{"compound": "amorphous Ga-Zn mixed oxide with a molar Ga-to-Zn ratio of 1:1", "system": "O atom (bonded to 2 Ga and 1 Zn; 3.41 Å from the defect) at an O vacancy holding two H (charge 0; as two H on metals; the missing O was bonded to 2 Ga and 1 Zn; nearest metals Ga at 1.8 Å, Zn at 2.0 Å, Zn at 3.0 Å, Zn at 3.1 Å and Ga at 3.2 Å)", "method": "HSE06 on r2SCAN geometries", "remark": "such values missed their lab check; a learned potential made the glass; includes a lasting rearrangement of the glass", "¹⁷O quadrupolar coupling constant C_Q [MHz]": 4.18}
{"compound": "gaseous Se(NEtMe)2", "system": "name: bis(ethylmethylamido)selenium", "method": "binary-encounter-Bethe (BEB) theory on G0W0 levels//ωB97X-D3(BJ)", "remark": "not checked against measurements", "electron energy at which the ionization cross section peaks [eV]": 70}